Computed values

With PET-OMAD-S (machine-learned potential), we obtain for orthorhombic Au₂Ag₆As (gold silver arsenide) (No. 71) a min. optical phonon freq. at Γ (imag. as negative) of 44.28 cm^-1.

Calculations on monoclinic Al4 Ca1 Pd2 Si2 Sr1 (No. 5) (under biaxial strain of +1.2% in the (100) plane) with DFT-PBEsol yield an atomic volume of 19 Å^3/atom.

Calculations on Pb2ZrSnO6 (Pm) with HSE06@PBE yield a computed Eg of 3.7 eV.

With DFT-r2SCAN, we obtain for tetragonal As1 Br2 Pb4 Sb1 (No. 119) (under biaxial strain of +3% in the (001) plane) an energy difference ΔE with respect to the unstrained lattice of 15.73 meV/atom and a mean biaxial stress (tension positive) of 2.416 GPa.